- Bi₂InO₄F (010) in C2/m, no. 12, thickness t = 8.5 Å: GGA-PBEsol surface energy 0.98 J/m2
- Mg₂TaN₃ (110) in C2/c, no. 15, thickness t = 9.9 Å: HSE theoretical band gap 2.99 eV
- Pt₅S₅Se₄Te in P3m1, no. 156, neutral point defect Oᵢ, relative to the pure elements, supercell of 45 atoms: HSE06+D3(BJ) (remark: doubtful: it includes the strain energy of another functional's geometry) formation energy -1.00 eV
- YSc₃Al₄ in Im-3m, no. 229: HSE03 theoretical band gap 0.00 eV
- Ni₄Cu₅ (110) in I4/mmm, no. 139, thickness t = 10.5 Å: r²SCAN density of states within about 0.2 eV of the Fermi level 0.798 states/eV per atom, spin polarisation near the Fermi level -61.46 %, largest spin moment on one atom 0.822 μB
- Hf₅Te₄ in I4/m, no. 87, point defect Y_{Hf} (12-fold site), 20% Y substitution: SG4 density of states within about 0.4 eV of the Fermi level 0.724 states/eV per atom
- Mg₂HgZn₂Se₅ (100) in I-4m2, no. 119, thickness t = 8.3 Å: PBEsol+D3 theoretical smallest direct gap 1.615 eV
- Ba₃OS₂ in P-3m1, no. 164, neutral point defect Vac_{Ba} (next to 6 S), relative to the pure elements, supercell of 24 atoms: GGA-PBEsol formation energy 7.28 eV